Crystal	System	Functional	Remark	Result
amorphous InGaZnO4	Ga atom (with a share of the trapped electrons; neighbours O at 1.89, 1.92, 1.95 and 1.96 Å; nearest metal In at 2.62 Å; 1.95 Å from the defect) at an O vacancy (charge 0; the missing O was bonded to 2 In and 2 Ga; nearest metals In at 1.6 Å, Ga at 2.0 Å, Ga at 2.4 Å, In at 2.6 Å and Zn at 2.9 Å)	LAK on r²SCAN geometries	such values missed their lab check; a learned potential made the glass	C_Q (e²qQ/h) of ⁷¹Ga 29.8 MHz; quadrupolar asymmetry 0.57
Ga2O3 in the amorphous phase	Ga atom (bonded to 5 O at 1.86 to 2.01 Å), non-defective cell, melt-quench realization 4	r²SCAN with semicore states	such values missed their lab check; a learned potential made the glass; the sign means little, as η is near 1	C_Q (e²qQ/h) of ⁷¹Ga -3.8 MHz
amorphous In-Ga-Zn-O (In:Ga:Zn = 2:2:1)	Ga atom (bonded to 5 O; 3.45 Å from the defect) at interstitial H (charge -1; as a hydroxyl; nearest metals Ga at 2.4 Å, In at 2.6 Å, In at 2.6 Å, In at 2.6 Å and In at 2.9 Å)	HSE06 on r²SCAN geometries	such values missed their lab check; a learned potential made the glass; it may ionize in a larger cell; metals trap two of the electrons, and in HSE06 such forms are almost never as stable as charge +1; the sign means little, as η is near 1	C_Q (e²qQ/h) of ⁷¹Ga -17.9 MHz
Ga-Zn-O in the amorphous phase (Ga:Zn at. ratio 1:1)	Ga atom (bonded to 5 O; 2.83 Å from the defect) at an O vacancy holding one H (charge -1; as H on metal; the missing O was bonded to 2 Ga and 2 Zn; nearest metals Ga at 1.3 Å, Zn at 1.8 Å, Zn at 2.1 Å, Zn at 3.2 Å and Zn at 3.4 Å)	LAK on r²SCAN geometries	such values missed their lab check; a learned potential made the glass; metals trap two of the electrons, and in HSE06 such forms are almost never as stable as charge +1	C_Q (e²qQ/h) of ⁷¹Ga -21.8 MHz
amorphous In-Ga-Zn-O (In:Ga:Zn = 1:3:2)	Ga atom (bonded to 4 O; 3.74 Å from the defect) at an O vacancy holding one H (charge -1; as H on metal; the missing O was bonded to 1 In, 1 Ga and 2 Zn; nearest metals Zn at 1.4 Å, Ga at 1.6 Å, Zn at 2.3 Å, In at 2.4 Å and Ga at 3.4 Å)	HSE06 on r²SCAN geometries	such values missed their lab check; a learned potential made the glass; it may ionize in a larger cell; metals trap two of the electrons, and in HSE06 such forms are almost never as stable as charge +1	C_Q (e²qQ/h) of ⁷¹Ga -11.2 MHz
In-Ga-O in the amorphous phase (In:Ga at. ratio 1:5)	Ga atom (bonded to 5 O; 2.82 Å from the defect) at interstitial H (charge -1; as H on metal; nearest metals Ga at 1.7 Å, Ga at 1.8 Å, Ga at 2.3 Å, Ga at 2.8 Å and In at 3.3 Å)	LAK on r²SCAN geometries	such values missed their lab check; a learned potential made the glass; usually not the lowest form at this charge	C_Q (e²qQ/h) of ⁷¹Ga -20.0 MHz
amorphous In-Ga-Zn-O (In:Ga:Zn = 1:2:1)	Ga atom (bonded to 5 O; 3.67 Å from the defect) at an O vacancy (charge +2; the missing O was bonded to 1 Ga and 3 Zn; nearest metals Zn at 2.2 Å, Zn at 2.4 Å, Ga at 2.7 Å, Zn at 2.9 Å and In at 3.5 Å)	LAK on r²SCAN geometries	such values missed their lab check; a learned potential made the glass	C_Q (e²qQ/h) of ⁷¹Ga -10.5 MHz
Ga-Zn-O in the amorphous phase (Ga:Zn at. ratio 1:2)	Ga atom (bonded to 5 O at 1.87 to 2.08 Å), non-defective cell, melt-quench realization 1	LAK on r²SCAN geometries	such values missed their lab check; a learned potential made the glass	C_Q (e²qQ/h) of ⁷¹Ga -11.0 MHz
amorphous In-Ga-Zn oxide (In:Ga:Zn = 2:1:2)	Ga atom (bonded to 5 O at 1.90 to 1.95 Å), defect-free, quenched sample 3	DFT (r2SCAN)	such values missed their lab check; a learned potential made the glass	C_Q (e²qQ/h) of ⁷¹Ga 19.0 MHz; quadrupolar asymmetry 0.04
amorphous In-Ga-Zn oxide (In:Ga:Zn = 1:1:4)	Ga atom (with a share of the trapped electrons; neighbours O at 1.88, 1.96 and 2.00 Å; nearest metal In at 2.77 Å; 4.32 Å from the defect) at an O vacancy holding one H (charge -1; as H on metal; the missing O was bonded to 1 In and 2 Zn; nearest metals Zn at 1.9 Å, Zn at 1.9 Å, In at 2.5 Å, Zn at 3.0 Å and Ga at 3.1 Å)	DFT (r2SCAN)	such values missed their lab check; a learned potential made the glass; metals trap two of the electrons, and in HSE06 such forms are almost never as stable as charge +1; includes a lasting rearrangement of the glass	C_Q (e²qQ/h) of ⁷¹Ga -18.3 MHz; quadrupolar asymmetry 0.65
amorphous In-Ga-Zn oxide (In:Ga:Zn = 1:4:1)	Ga atom (bonded to 4 O at 1.81 to 1.86 Å), defect-free, quenched sample 1	r²SCAN with semicore states	such values missed their lab check; a learned potential made the glass	C_Q (e²qQ/h) of ⁷¹Ga 20.5 MHz
amorphous In-Ga oxide (In:Ga = 1:1)	Ga atom (bonded to 5 O; 2.94 Å from the defect) at an O vacancy holding one H (charge -1; as H on metal; the missing O was bonded to 1 In and 2 Ga; nearest metals Ga at 1.9 Å, Ga at 2.0 Å, In at 2.2 Å, In at 3.1 Å and Ga at 3.2 Å)	HSE06 on r²SCAN geometries	such values missed their lab check; a learned potential made the glass; it may ionize in a larger cell; metals trap two of the electrons, and in HSE06 such forms are almost never as stable as charge +1	C_Q (e²qQ/h) of ⁷¹Ga -11.8 MHz
amorphous In-Ga-Zn-O (In:Ga:Zn = 1:3:6)	Ga atom (with a share of the trapped electrons; neighbours O at 1.91, 1.92 and 1.96 Å; nearest metal Zn at 2.49 Å; 1.54 Å from the defect) at an O vacancy holding one H (charge -1; as H on metal; the missing O was bonded to 1 Ga and 2 Zn; nearest metals Ga at 1.5 Å, Zn at 1.7 Å, Zn at 1.8 Å, Zn at 2.7 Å and Ga at 3.3 Å)	LAK on r²SCAN geometries	such values missed their lab check; a learned potential made the glass; metals trap two of the electrons, and in HSE06 such forms are almost never as stable as charge +1	C_Q (e²qQ/h) of ⁷¹Ga -24.3 MHz; quadrupolar asymmetry 0.36